Relaxed structures from a DFT study of B substituting for Si at the metastable form of the coincidence interface of Si-terminated NiSi2(111) with O-terminated α-quartz SiO2(0001)

They can include metastable forms and reference structures, such as a clean host or a free molecule. Learned potentials proposed many of the starting structures, and made any amorphous part.

A periodic cell (BNi37O48Si93), relaxed in r2SCAN with the first 33 atoms held:
179
Lattice="9.52 3.2978 0 -7.616 6.5957 0 -0.1649 -0.3403 27.5244" pbc="T T T"
Si -4.725 6.438 22.574
Si 0.007 7.894 22.567
Si -1.216 3.281 22.749
Si 3.422 4.505 22.912
O 3.299 1.285 23.177
O 0.062 6.481 23.345
O -1.65 4.631 23.546
O 7.673 2.518 23.643
O -0.281 2.346 23.702
O 2.869 5.795 23.733
O -5.008 5.403 23.787
O 3.897 3.492 24.135
Si -0.904 5.771 24.498
Si 3.814 1.872 24.638
Si 0.181 2.374 25.287
Si 2.185 5.782 25.254
Si 0.182 8.958 25.283
Si -5.48 5.61 25.359
Si 5.989 5.664 25.499
Ni -1.783 7.681 25.869
Ni 2.107 1.283 26.104
Ni 4.049 4.513 26.11
Ni 0.314 4.602 26.08
Ni -1.708 1.211 26.214
Ni 2.094 7.889 26.163
Ni -3.618 4.494 26.277
Si 0.221 0.179 26.719
Si 5.904 3.304 26.705
Si 3.986 6.716 26.737
Si 2.149 3.438 26.804
Si -1.619 3.474 26.782
Si -3.626 6.698 26.785
Si 0.19 6.78 26.765
Si -1.543 8.122 0.696
Si 2.304 1.584 0.834
Si 4.209 4.806 0.821
Si 0.429 4.873 0.824
Si -1.506 1.57 0.9
Si -3.367 4.899 0.939
Si 2.289 8.169 0.873
Ni 6.118 3.707 1.626
Ni 4.221 7.026 1.609
Ni 0.399 0.478 1.676
Ni -1.465 3.768 1.697
Ni 2.318 3.764 1.707
Ni -3.413 7.091 1.7
Ni 0.37 7.069 1.662
Si 0.422 2.663 2.426
Si 4.214 2.667 2.44
Si -5.316 5.949 2.382
Si 6.128 5.93 2.372
Si -1.507 5.974 2.429
Si 2.292 5.972 2.382
Si 0.407 9.25 2.409
Si 4.21 7.041 3.941
Si 0.405 0.462 3.988
Si 6.128 3.727 3.951
Si -1.489 3.757 3.995
Si 2.325 3.756 3.997
Si 0.382 7.048 3.972
Si -3.402 7.075 3.995
Ni -5.308 5.94 4.73
Ni 6.114 5.928 4.711
Ni 2.298 5.967 4.731
Ni 0.422 2.661 4.777
Ni 4.233 2.671 4.807
Ni -1.52 5.952 4.79
Ni 0.42 9.231 4.771
Si -1.494 1.548 5.499
Si 2.326 1.543 5.532
Si -3.418 4.823 5.529
Si 0.405 4.867 5.531
Si 4.199 4.871 5.527
Si -1.49 8.149 5.572
Si 2.327 8.141 5.557
Si 0.424 2.653 7.104
Si 4.235 2.654 7.141
Si -5.29 5.947 7.09
Si 6.109 5.92 7.06
Si -1.527 5.96 7.129
Si 2.294 5.961 7.084
Si 0.434 9.209 7.12
Ni -1.487 1.526 7.79
Ni 2.336 1.547 7.84
Ni 0.391 4.881 7.843
Ni 4.182 4.874 7.841
Ni -3.428 4.8 7.852
Ni -1.481 8.141 7.912
Ni 2.363 8.127 7.896
Si 0.446 0.454 8.632
Si -1.499 3.727 8.584
Si 6.105 3.761 8.621
Si 2.285 3.735 8.655
Si -3.395 7.019 8.662
Si 0.424 7.086 8.71
Si 4.227 7.016 8.802
Si -1.437 1.508 10.129
Si 4.132 4.795 10.181
Si 0.348 4.936 10.208
Si 2.424 1.582 10.338
Si -3.404 4.771 10.261
Si 2.397 8.152 10.32
Si -1.536 8.225 10.453
Ni -1.481 3.698 10.809
Ni 6.146 3.901 10.847
Ni 0.486 0.46 10.876
Ni 2.126 3.825 10.909
Ni -3.351 6.898 10.898
Ni 0.466 7.174 10.979
Ni 4.278 7.032 11.227
Ni 4.169 2.657 11.404
Si 0.316 2.614 11.732
Si -5.262 5.984 11.74
Si -1.394 5.953 11.691
Si 8.014 2.837 11.77
Si 2.189 5.932 11.776
Si -3.196 2.622 11.886
Ni 4.113 4.896 12.479
B -1.384 2.999 12.941
Si 3.735 2.877 13.594
Si -1.41 1.013 13.689
Si 4.031 6.786 13.663
Si -1.044 4.861 13.775
O 2.92 7.798 14.322
O 4.659 1.744 14.357
O 0.474 4.837 14.444
O -0.146 0.351 14.529
O 2.331 2.889 14.47
O 6.84 4.39 14.74
O -1.915 5.838 14.765
O 5.252 6.705 14.758
Si 2.161 8.872 15.302
Si 1.377 3.853 15.378
Si -2.608 7.148 15.42
Si 6.083 5.556 15.586
O 0.809 8.201 15.873
O -3.96 6.599 16.093
O 0.362 2.957 16.29
O 2.359 4.745 16.326
O -2.311 3.093 16.388
O 5.027 4.755 16.506
O -6.427 5.931 16.563
O -1.667 7.783 16.573
Si -0.196 8.132 17.139
Si -4.987 6.175 17.245
Si -0.944 3.139 17.254
Si 3.638 4.635 17.327
O 7.375 2.922 17.978
O -0.814 4.572 17.969
O -4.533 4.809 18.007
O 3.596 3.203 18.07
O 0.301 6.96 18.137
O 2.498 0.778 18.312
O -1.051 1.984 18.365
O 3.609 5.845 18.389
Si -0.303 5.722 18.977
Si 3.033 2.08 19.091
Si 7.886 3.971 19.102
Si 4.308 7.117 19.103
O -1.601 6.217 19.8
O 1.758 2.677 19.884
O 0.89 5.17 19.933
O 3.154 7.926 19.86
O -0.406 0.087 19.95
O 4.248 1.64 20.067
O 6.654 4.321 20.109
O -4.1 3.311 20.164
Si 1.136 3.832 20.826
Si -2.455 7.126 20.819
Si 2.356 8.937 20.811
Si 5.926 5.385 21.099
O -0.329 3.487 21.409
O -3.449 6.101 21.618
O -6.096 6.471 21.707
O -1.396 7.943 21.747
O 1.317 8.03 21.653
O 4.65 4.767 21.898
O 2.168 3.996 22.051
O -2.575 2.572 22.254

A periodic cell (BNi37O48Si93), relaxed in r2SCAN with the first 33 atoms held:
179
Lattice="9.52 3.2978 0 -7.616 6.5957 0 -0.1649 -0.3403 27.5244" pbc="T T T"
Si -4.725 6.438 22.574
Si 0.007 7.894 22.567
Si -1.216 3.281 22.749
Si 3.422 4.505 22.912
O 3.299 1.285 23.177
O 0.062 6.481 23.345
O -1.65 4.631 23.546
O 7.673 2.518 23.643
O -0.281 2.346 23.702
O 2.869 5.795 23.733
O -5.008 5.403 23.787
O 3.897 3.492 24.135
Si -0.904 5.771 24.498
Si 3.814 1.872 24.638
Si 0.181 2.374 25.287
Si 2.185 5.782 25.254
Si 0.182 8.958 25.283
Si -5.48 5.61 25.359
Si 5.989 5.664 25.499
Ni -1.783 7.681 25.869
Ni 2.107 1.283 26.104
Ni 4.049 4.513 26.11
Ni 0.314 4.602 26.08
Ni -1.708 1.211 26.214
Ni 2.094 7.889 26.163
Ni -3.618 4.494 26.277
Si 0.221 0.179 26.719
Si 5.904 3.304 26.705
Si 3.986 6.716 26.737
Si 2.149 3.438 26.804
Si -1.619 3.474 26.782
Si -3.626 6.698 26.785
Si 0.19 6.78 26.765
Si -1.561 8.148 0.691
Si 2.282 1.613 0.828
Si 4.186 4.837 0.815
Si 0.409 4.907 0.817
Si -1.53 1.606 0.895
Si -3.391 4.931 0.933
Si 2.269 8.203 0.866
Ni 6.091 3.744 1.607
Ni 0.346 7.11 1.647
Ni 4.196 7.062 1.599
Ni 0.374 0.516 1.66
Ni -1.487 3.808 1.681
Ni 2.29 3.8 1.693
Ni -3.441 7.123 1.684
Si 6.104 5.971 2.349
Si 0.393 2.702 2.411
Si 4.185 2.703 2.41
Si -5.346 5.989 2.367
Si -1.533 6.017 2.408
Si 2.264 6.012 2.363
Si 0.377 9.296 2.388
Si 6.08 3.793 3.924
Si 4.167 7.104 3.925
Si 0.36 0.529 3.968
Si -1.53 3.825 3.972
Si 2.277 3.817 3.976
Si -3.448 7.131 3.974
Si 0.344 7.12 3.952
Ni 7.981 2.718 4.738
Ni -5.36 6.007 4.714
Ni 2.252 6.032 4.703
Ni 6.076 5.997 4.678
Ni 0.37 2.728 4.756
Ni 4.183 2.727 4.761
Ni -1.559 6.028 4.756
Si -1.545 1.624 5.488
Si 2.274 1.617 5.501
Si -3.459 4.899 5.482
Si 0.355 4.939 5.503
Si 4.158 4.933 5.468
Si -1.54 8.227 5.538
Si 2.262 8.215 5.514
Si 6.048 6.018 7.018
Si 2.234 6.05 7.046
Si 0.354 2.748 7.075
Si 4.165 2.742 7.086
Si 7.973 2.733 7.077
Si -5.369 6.035 7.066
Si -1.583 6.063 7.085
Ni -1.561 1.644 7.795
Ni 2.263 1.645 7.811
Ni -3.486 4.903 7.792
Ni 0.327 4.977 7.811
Ni 4.131 4.952 7.764
Ni 2.256 8.226 7.844
Ni -1.551 8.258 7.872
Si 0.365 0.555 8.582
Si -1.572 3.846 8.566
Si 2.236 3.848 8.587
Si 6.037 3.871 8.604
Si -3.462 7.122 8.604
Si 4.14 7.114 8.651
Si 0.332 7.187 8.683
Si -1.536 1.674 10.141
Si 4.084 4.913 10.113
Si -3.517 4.895 10.168
Si 0.288 5.054 10.158
Si 2.246 8.28 10.246
Si 2.331 1.706 10.279
Si -1.651 8.38 10.371
Ni 0.38 0.59 10.821
Ni -1.574 3.888 10.83
Ni 2.092 3.98 10.827
Ni 6.074 4.043 10.844
Ni -3.466 7.023 10.842
Ni 4.125 7.127 10.941
Ni 0.315 7.272 10.98
Ni 4.081 2.781 11.357
Si -1.557 6.099 11.535
Si 0.342 2.757 11.594
Si -5.384 6.074 11.616
Si 7.932 2.935 11.707
Si 2.137 6.097 11.653
Si -3.435 2.824 11.79
Ni 4.006 5.014 12.47
Si -1.384 3.32 13.126
Si 3.708 2.887 13.515
Si 8.102 4.193 13.734
Si 3.954 6.447 14.031
B -0.846 4.963 14.345
O 4.65 1.818 14.374
O 2.301 2.936 14.414
O 2.973 7.691 14.396
O -0.13 0.239 14.528
O -1.643 6.044 14.576
O 6.834 4.252 14.798
O 0.425 4.906 14.849
O 5.213 6.535 15.06
Si 2.252 8.816 15.345
Si -2.471 7.221 15.364
Si 1.481 3.826 15.495
Si 6.191 5.408 15.742
O -3.729 6.479 16.047
O 0.95 8.146 16.006
O -2.111 2.979 16.35
O 2.588 4.697 16.318
O 0.567 2.886 16.466
O -6.251 5.95 16.501
O -1.575 7.864 16.547
O 5.249 4.63 16.79
Si -4.82 6.191 17.194
Si -0.129 8.156 17.204
Si -0.816 3.111 17.314
Si 3.767 4.648 17.445
O -0.777 4.603 17.912
O 7.46 2.968 17.997
O -4.414 4.878 18.062
O 2.623 0.864 18.165
O 0.278 6.993 18.246
O 3.622 3.307 18.295
O 3.649 5.967 18.348
O -1.003 2.035 18.481
Si -0.279 5.687 19.005
Si 3.061 2.06 19.142
Si 4.339 7.208 19.119
Si 7.883 4.012 19.16
O 3.144 8.028 19.799
O 1.748 2.547 19.949
O 0.941 5.075 19.884
O -1.574 6.105 19.87
O -0.463 0.131 20.072
O 4.268 1.55 20.078
O 6.595 4.367 20.08
O -4.131 3.374 20.223
Si 1.148 3.766 20.833
Si -2.432 7.059 20.847
Si 2.345 8.951 20.838
Si 5.904 5.418 21.112
O -0.331 3.482 21.406
O -3.441 6.062 21.649
O -6.093 6.477 21.713
O -1.382 7.932 21.729
O 1.336 7.997 21.662
O 4.641 4.775 21.895
O 2.178 3.976 22.047
O -2.573 2.568 22.252

A periodic cell (BNi37O48Si93), relaxed in r2SCAN with the first 33 atoms held:
179
Lattice="9.52 3.2978 0 -7.616 6.5957 0 -0.1649 -0.3403 27.5244" pbc="T T T"
Si -4.725 6.438 22.574
Si 0.007 7.894 22.567
Si -1.216 3.281 22.749
Si 3.422 4.505 22.912
O 3.299 1.285 23.177
O 0.062 6.481 23.345
O -1.65 4.631 23.546
O 7.673 2.518 23.643
O -0.281 2.346 23.702
O 2.869 5.795 23.733
O -5.008 5.403 23.787
O 3.897 3.492 24.135
Si -0.904 5.771 24.498
Si 3.814 1.872 24.638
Si 0.181 2.374 25.287
Si 2.185 5.782 25.254
Si 0.182 8.958 25.283
Si -5.48 5.61 25.359
Si 5.989 5.664 25.499
Ni -1.783 7.681 25.869
Ni 2.107 1.283 26.104
Ni 4.049 4.513 26.11
Ni 0.314 4.602 26.08
Ni -1.708 1.211 26.214
Ni 2.094 7.889 26.163
Ni -3.618 4.494 26.277
Si 0.221 0.179 26.719
Si 5.904 3.304 26.705
Si 3.986 6.716 26.737
Si 2.149 3.438 26.804
Si -1.619 3.474 26.782
Si -3.626 6.698 26.785
Si 0.19 6.78 26.765
Si -1.531 8.101 0.695
Si 2.318 1.559 0.83
Si 0.441 4.847 0.82
Si 4.22 4.782 0.817
Si -1.492 1.54 0.897
Si -3.353 4.868 0.936
Si 2.302 8.139 0.869
Ni 6.131 3.681 1.62
Ni 4.234 6.997 1.605
Ni 0.416 0.446 1.666
Ni -1.448 3.735 1.685
Ni 2.332 3.736 1.698
Ni 0.385 7.039 1.658
Ni -3.398 7.06 1.69
Si 0.439 2.628 2.415
Si 4.228 2.634 2.426
Si -5.298 5.916 2.374
Si -1.491 5.94 2.419
Si 2.309 5.938 2.378
Si 6.144 5.901 2.365
Si 0.423 9.219 2.397
Si 6.149 3.679 3.944
Si 4.232 6.989 3.933
Si 0.431 0.406 3.975
Si -1.463 3.701 3.979
Si 2.345 3.702 3.985
Si -3.377 7.022 3.981
Si 0.407 6.996 3.964
Ni -5.278 5.887 4.718
Ni 2.322 5.907 4.729
Ni 6.14 5.88 4.7
Ni 0.447 2.596 4.76
Ni 4.254 2.615 4.788
Ni -1.494 5.893 4.772
Ni 0.443 9.18 4.754
Si -1.469 1.493 5.489
Si 2.354 1.484 5.52
Si -3.389 4.768 5.519
Si 0.428 4.798 5.512
Si 4.233 4.811 5.514
Si -1.465 8.09 5.543
Si 2.355 8.084 5.532
Si 6.149 5.849 7.044
Si 0.461 2.564 7.083
Si 4.269 2.577 7.119
Si -5.253 5.869 7.073
Si -1.493 5.874 7.101
Si 2.335 5.869 7.073
Si 0.467 9.14 7.097
Ni -1.451 1.455 7.783
Ni 2.375 1.464 7.834
Ni 0.421 4.774 7.825
Ni 4.239 4.79 7.837
Ni -3.391 4.725 7.853
Ni 2.395 8.045 7.861
Ni -1.449 8.058 7.871
Si 0.484 0.368 8.608
Si -1.47 3.642 8.57
Si 2.337 3.657 8.617
Si 6.16 3.666 8.619
Si -3.352 6.942 8.649
Si 0.458 6.981 8.632
Si 4.263 6.931 8.767
Si -1.384 1.435 10.125
Si 4.235 4.684 10.178
Si 0.399 4.795 10.181
Si 2.485 1.487 10.327
Si -3.378 4.684 10.254
Si 2.432 8.056 10.251
Si -1.506 8.109 10.367
Ni -1.456 3.611 10.813
Ni 0.53 0.353 10.856
Ni 2.228 3.741 10.86
Ni 6.25 3.753 10.862
Ni -3.311 6.812 10.891
Ni 0.501 7.022 10.879
Ni 4.289 6.959 11.182
Ni 4.231 2.567 11.451
Si 0.46 2.534 11.621
Si -1.356 5.87 11.645
Si 0.495 9.203 11.59
Si -5.214 5.897 11.745
Si 2.231 5.854 11.694
Si 6.251 5.813 11.802
Ni 4.117 4.865 12.484
Si -1.297 2.903 13.184
Si 3.731 2.949 13.627
Si 4.038 6.761 13.652
Si -0.914 5.141 13.843
B -1.355 1.173 14.34
O 2.893 7.764 14.31
O -0.364 0.245 14.451
O 4.677 1.916 14.49
O 2.314 2.957 14.493
O 0.607 5.044 14.479
O -1.757 6.108 14.824
O 5.265 6.71 14.763
O 7.007 4.438 15.065
Si 2.118 8.836 15.275
Si 1.395 3.947 15.397
Si -2.563 7.319 15.525
Si 6.085 5.65 15.706
O 0.848 8.137 15.977
O -3.883 6.639 16.137
O 0.288 3.054 16.213
O 2.357 4.769 16.412
O -6.402 6.06 16.422
O -2.374 3.268 16.511
O 5.019 4.836 16.589
O -1.66 7.93 16.719
Si -4.999 6.222 17.207
Si -0.161 8.225 17.241
Si -0.942 3.272 17.273
Si 3.635 4.666 17.407
O -0.71 4.712 17.934
O 7.482 3.068 17.972
O -4.617 4.827 17.957
O 3.623 3.217 18.11
O 2.466 0.81 18.29
O 0.305 7.11 18.314
O -0.993 2.126 18.398
O 3.574 5.861 18.481
Si -0.267 5.793 19.043
Si 3.029 2.083 19.102
Si 7.904 4.119 19.126
Si 4.242 7.19 19.117
O -1.61 6.18 19.845
O 3.07 8.054 19.779
O 1.756 2.694 19.885
O 6.601 4.473 20.033
O 0.911 5.199 19.984
O -0.459 0.231 20.065
O 4.234 1.61 20.07
O -4.186 3.44 20.228
Si 1.138 3.836 20.844
Si -2.46 7.116 20.84
Si 2.316 9.009 20.821
Si 5.882 5.475 21.095
O -0.332 3.484 21.405
O -3.449 6.089 21.632
O 1.307 8.049 21.638
O -6.096 6.485 21.712
O -1.399 7.95 21.748
O 4.633 4.793 21.882
O 2.166 3.972 22.071
O -2.589 2.6 22.244

A periodic cell (BNi37O48Si93), relaxed in r2SCAN with the first 33 atoms held:
179
Lattice="9.52 3.2978 0 -7.616 6.5957 0 -0.1649 -0.3403 27.5244" pbc="T T T"
Si -4.725 6.438 22.574
Si 0.007 7.894 22.567
Si -1.216 3.281 22.749
Si 3.422 4.505 22.912
O 3.299 1.285 23.177
O 0.062 6.481 23.345
O -1.65 4.631 23.546
O 7.673 2.518 23.643
O -0.281 2.346 23.702
O 2.869 5.795 23.733
O -5.008 5.403 23.787
O 3.897 3.492 24.135
Si -0.904 5.771 24.498
Si 3.814 1.872 24.638
Si 0.181 2.374 25.287
Si 2.185 5.782 25.254
Si 0.182 8.958 25.283
Si -5.48 5.61 25.359
Si 5.989 5.664 25.499
Ni -1.783 7.681 25.869
Ni 2.107 1.283 26.104
Ni 4.049 4.513 26.11
Ni 0.314 4.602 26.08
Ni -1.708 1.211 26.214
Ni 2.094 7.889 26.163
Ni -3.618 4.494 26.277
Si 0.221 0.179 26.719
Si 5.904 3.304 26.705
Si 3.986 6.716 26.737
Si 2.149 3.438 26.804
Si -1.619 3.474 26.782
Si -3.626 6.698 26.785
Si 0.19 6.78 26.765
Si -1.542 8.136 0.692
Si 2.304 1.598 0.83
Si 4.206 4.824 0.816
Si 0.43 4.89 0.819
Si -1.507 1.589 0.896
Si -3.367 4.914 0.935
Si 2.291 8.187 0.868
Ni 6.114 3.728 1.612
Ni 4.22 7.046 1.607
Ni 0.398 0.499 1.669
Ni -1.462 3.787 1.69
Ni 2.317 3.782 1.697
Ni -3.412 7.107 1.689
Ni 0.372 7.09 1.651
Si 0.423 2.684 2.42
Si 4.212 2.685 2.421
Si -5.316 5.973 2.371
Si -1.504 5.997 2.413
Si 2.29 5.991 2.369
Si 6.129 5.952 2.359
Si 0.403 9.274 2.39
Si 6.119 3.765 3.932
Si 4.208 7.076 3.935
Si 0.402 0.497 3.978
Si -1.484 3.791 3.983
Si 2.323 3.785 3.983
Si -3.401 7.102 3.98
Si 0.387 7.087 3.956
Ni -5.309 5.981 4.718
Ni 2.295 5.996 4.715
Ni 6.117 5.967 4.692
Ni 0.405 9.277 4.741
Ni 0.423 2.694 4.768
Ni 4.229 2.695 4.779
Ni -1.508 5.992 4.764
Si -1.496 1.589 5.486
Si 2.326 1.583 5.526
Si -3.41 4.869 5.492
Si 0.403 4.901 5.519
Si 4.203 4.898 5.485
Si -1.493 8.188 5.549
Si 2.313 8.183 5.506
Si 6.111 5.975 7.038
Si 0.426 2.703 7.094
Si 4.232 2.694 7.112
Si -5.293 6 7.074
Si -1.514 6.014 7.1
Si 2.294 6.003 7.063
Si 0.416 9.272 7.084
Ni -1.492 1.588 7.779
Ni 2.337 1.599 7.842
Ni -3.414 4.866 7.801
Ni 0.391 4.924 7.835
Ni 4.19 4.907 7.783
Ni 2.335 8.187 7.817
Ni -1.485 8.195 7.887
Si 0.433 0.501 8.59
Si -1.505 3.786 8.571
Si 2.304 3.802 8.63
Si 6.104 3.817 8.6
Si -3.387 7.074 8.652
Si 0.422 7.135 8.671
Si 4.219 7.073 8.652
Si -1.448 1.592 10.127
Si -3.402 4.849 10.197
Si 4.166 4.862 10.158
Si 0.372 4.999 10.207
Si 2.363 8.232 10.221
Si 2.454 1.653 10.342
Si -1.535 8.289 10.427
Ni 0.48 0.531 10.825
Ni -1.497 3.778 10.812
Ni 6.16 3.954 10.823
Ni 2.182 3.925 10.879
Ni -3.332 6.967 10.898
Ni 4.228 7.087 10.921
Ni 0.465 7.227 10.934
Ni 4.189 2.756 11.429
Si 0.421 2.695 11.607
Si -5.28 6.023 11.626
Si 8.02 2.855 11.7
Si -1.379 6.018 11.681
Si 2.258 6.08 11.729
Si -3.382 2.733 11.786
Ni 4.096 5.106 12.548
Si -1.37 3.049 13.123
Si 3.709 3.046 13.587
Si 8.108 4.005 13.781
Si -0.907 5.236 13.868
B 3.961 6.436 14.132
O 2.27 3.019 14.408
O 3.003 7.412 14.409
O -0.122 -0.018 14.496
O 4.614 1.976 14.47
O 0.578 5.099 14.56
O 6.846 4.149 14.841
O -1.801 6.172 14.822
O 5.076 6.386 14.938
Si 2.262 8.554 15.329
Si 1.407 3.968 15.401
Si -2.594 7.396 15.515
Si 6.069 5.32 15.683
O 0.904 7.978 15.993
O 0.345 3.042 16.231
O -3.883 6.699 16.173
O -2.316 2.957 16.365
O 2.44 4.739 16.389
O -6.296 5.763 16.509
O 5.114 4.519 16.704
O -1.645 8.005 16.67
Si -0.954 3.172 17.218
Si -0.136 8.165 17.221
Si -4.931 6.157 17.259
Si 3.673 4.589 17.44
O -0.887 4.653 17.849
O 7.573 3.008 17.951
O -4.427 4.839 18.073
O 3.498 3.204 18.229
O 2.403 0.759 18.3
O 0.222 7.015 18.295
O -0.966 2.088 18.408
O 3.681 5.875 18.404
Si -0.324 5.666 18.981
Si 7.942 4.065 19.118
Si 4.328 7.165 19.132
Si 2.992 1.988 19.156
O 0.918 5.01 19.802
O 3.115 7.994 19.784
O -1.575 6.048 19.919
O 4.269 1.496 20.017
O 1.75 2.507 20.04
O 6.639 4.409 20.04
O -0.423 0.18 20.055
O -4.148 3.378 20.264
Si 1.137 3.768 20.831
Si -2.432 7.044 20.845
Si 2.345 8.958 20.812
Si 5.916 5.406 21.11
O -0.341 3.501 21.411
O 1.319 8.023 21.643
O -3.437 6.06 21.666
O -6.083 6.455 21.703
O -1.39 7.93 21.731
O 4.659 4.739 21.897
O 2.16 4.031 22.044
O -2.568 2.551 22.263

A periodic cell (BNi37O48Si93), relaxed in r2SCAN with the first 33 atoms held:
179
Lattice="9.52 3.2978 0 -7.616 6.5957 0 -0.1649 -0.3403 27.5244" pbc="T T T"
Si -4.725 6.438 22.574
Si 0.007 7.894 22.567
Si -1.216 3.281 22.749
Si 3.422 4.505 22.912
O 3.299 1.285 23.177
O 0.062 6.481 23.345
O -1.65 4.631 23.546
O 7.673 2.518 23.643
O -0.281 2.346 23.702
O 2.869 5.795 23.733
O -5.008 5.403 23.787
O 3.897 3.492 24.135
Si -0.904 5.771 24.498
Si 3.814 1.872 24.638
Si 0.181 2.374 25.287
Si 2.185 5.782 25.254
Si 0.182 8.958 25.283
Si -5.48 5.61 25.359
Si 5.989 5.664 25.499
Ni -1.783 7.681 25.869
Ni 2.107 1.283 26.104
Ni 4.049 4.513 26.11
Ni 0.314 4.602 26.08
Ni -1.708 1.211 26.214
Ni 2.094 7.889 26.163
Ni -3.618 4.494 26.277
Si 0.221 0.179 26.719
Si 5.904 3.304 26.705
Si 3.986 6.716 26.737
Si 2.149 3.438 26.804
Si -1.619 3.474 26.782
Si -3.626 6.698 26.785
Si 0.19 6.78 26.765
Si -1.542 8.116 0.694
Si 2.307 1.579 0.831
Si 4.207 4.801 0.82
Si 0.427 4.868 0.82
Si -1.508 1.558 0.897
Si -3.367 4.886 0.938
Si 2.292 8.164 0.871
Ni 6.115 3.697 1.621
Ni 4.22 7.018 1.612
Ni 0.404 0.476 1.669
Ni -1.461 3.752 1.688
Ni 2.313 3.76 1.701
Ni -3.412 7.08 1.694
Ni 0.372 7.064 1.658
Si 0.424 2.655 2.432
Si 4.207 2.657 2.425
Si -5.316 5.942 2.378
Si 6.13 5.92 2.366
Si -1.504 5.96 2.412
Si 2.291 5.964 2.383
Si 0.411 9.247 2.395
Si 6.125 3.712 3.944
Si 4.209 7.028 3.944
Si 0.413 0.456 3.981
Si -1.484 3.733 3.985
Si 2.317 3.748 3.992
Si 0.383 7.039 3.966
Si -3.401 7.059 3.987
Ni -5.305 5.93 4.722
Ni 6.118 5.91 4.7
Ni 2.292 5.956 4.735
Ni 0.428 9.23 4.745
Ni 0.427 2.649 4.79
Ni 4.219 2.657 4.781
Ni -1.516 5.923 4.757
Si -1.493 1.536 5.503
Si 2.33 1.526 5.541
Si -3.415 4.808 5.511
Si 0.401 4.857 5.542
Si 4.201 4.855 5.507
Si -1.489 8.131 5.51
Si 2.328 8.135 5.546
Si 0.432 2.639 7.119
Si 4.236 2.629 7.126
Si -5.28 5.932 7.088
Si -1.521 5.939 7.106
Si 6.116 5.892 7.05
Si 2.286 5.951 7.092
Si 0.433 9.198 7.102
Ni -1.485 1.519 7.796
Ni -3.427 4.777 7.818
Ni 4.191 4.857 7.806
Ni -1.479 8.117 7.78
Ni 2.345 1.517 7.856
Ni 0.391 4.871 7.862
Ni 2.361 8.117 7.873
Si 0.442 0.431 8.617
Si -1.501 3.723 8.57
Si 2.301 3.724 8.61
Si 6.112 3.696 8.61
Si -3.339 7.007 8.691
Si 4.222 6.995 8.741
Si 0.395 7.097 8.722
Si -1.436 1.501 10.136
Si 4.191 4.718 10.13
Si -3.412 4.74 10.201
Si 2.481 1.522 10.347
Si 0.316 4.969 10.26
Si 2.38 8.138 10.276
Ni -1.495 3.734 10.799
Ni 2.174 3.816 10.839
Ni 6.182 3.807 10.84
Ni 0.505 0.439 10.863
Ni -3.302 6.795 10.94
Ni 0.486 7.153 11.024
Ni 4.245 6.999 11.118
Si -1.53 8.073 11.18
Ni 4.174 2.602 11.461
Si 0.41 2.616 11.595
B -1.182 5.911 11.604
Si -5.263 5.934 11.72
Si 2.217 5.921 11.698
Si 6.212 5.9 11.716
Si 8.087 2.824 11.798
Ni 4.083 4.892 12.423
Si -1.387 3.079 13.095
Si 3.659 3.007 13.605
Si -0.912 5.344 13.576
Si 4.044 6.679 13.667
Si 8.101 4.104 13.817
O 2.926 7.681 14.325
O 2.216 3.049 14.403
O 0.548 5.137 14.365
O -0.119 0.229 14.628
O 4.555 2.023 14.559
O -1.769 6.299 14.562
O 5.275 6.622 14.747
O 6.82 4.255 14.846
Si 1.317 4.048 15.315
Si 2.232 8.743 15.357
Si -2.571 7.366 15.46
Si 6.054 5.473 15.624
O 0.891 8.099 15.979
O 0.251 3.133 16.146
O -3.807 6.561 16.109
O -2.379 3.039 16.441
O 2.304 4.829 16.351
O 4.96 4.715 16.523
O -6.279 5.815 16.541
O -1.636 7.927 16.651
Si -0.975 3.218 17.218
Si -4.873 6.165 17.241
Si -0.147 8.187 17.218
Si 3.578 4.687 17.357
O -0.87 4.672 17.897
O 7.499 3.023 17.968
O 3.514 3.282 18.139
O -4.422 4.85 18.084
O 2.52 0.818 18.232
O 0.27 7.035 18.269
O -0.94 2.082 18.363
O 3.614 5.93 18.377
Si -0.31 5.718 18.993
Si 3.033 2.074 19.098
Si 7.931 4.092 19.104
Si 4.296 7.19 19.126
O 3.101 8.044 19.771
O 0.908 5.078 19.857
O -1.582 6.142 19.884
O 4.284 1.604 20.015
O 1.763 2.578 19.958
O 6.637 4.46 20.024
O -0.438 0.206 20.051
O -4.2 3.386 20.269
Si 1.139 3.788 20.824
Si -2.446 7.111 20.83
Si 2.33 8.987 20.814
Si 5.901 5.428 21.108
O -0.333 3.485 21.408
O -3.455 6.102 21.621
O 1.308 8.034 21.632
O -6.099 6.47 21.72
O -1.4 7.954 21.75
O 4.66 4.739 21.901
O 2.165 4.012 22.043
O -2.579 2.575 22.257
